Computed values

monoclinic AuTa2 (C2/m, no. 12), using the V2Au cell parameters
functional: r2SCAN+rVV10
calculated band gap: 0.0 eV

cubic He (Im-3m, no. 229), at 2 GPa
functional: LDA+SOC
calculated band gap: 17.0 eV

tetragonal GeIn4Ti5 (P4/mmm, no. 123)
functional: r2SCAN meta-GGA
calculated band gap: 0.0 eV

zircon-type LuO4V (I4_1/amd, no. 141)
functional: HSE06 hybrid DFT
calculated band gap: 4.4 eV
observed: band gap 3.8 eV (single crystal)

trigonal Mg2Se3TeZn2 (P3m1, no. 156), using the Cd2Zn2Se3Te cell parameters
functional: WC
calculated band gap: 0.5 eV

monoclinic BiCoS3 (C2/m, no. 12)
functional: HSE06 hybrid DFT
calculated band gap: 1.1 eV

hexagonal N4Ti3Y (P6_3/mmc, no. 194), using the YHf3N4 cell parameters
functional: DFT (PBEsol)
calculated band gap: 0.0 eV

MgCd3Ga5 (Fmm2), +2.4% shear strain between [100] and [001]
functional: r2SCAN+D3(BJ)
calculated band gap: 0.0 eV

monoclinic Ge2S3Sn4Te3 (P2/m, no. 10), at 6 GPa
functional: HSE06 hybrid DFT
calculated band gap: 0.0 eV

AgPdNiGa (Pmmm)
functional: HSE06 hybrid DFT
calculated band gap: 0.0 eV

Nb2ZrS4Te2 (P-3m1)
functional: HSE06 hybrid DFT
calculated band gap: 0.0 eV

hexagonal Mo2PtSe2Te4 (P-6m2, no. 187)
functional: rev-vdW-DF2
calculated band gap: 0.0 eV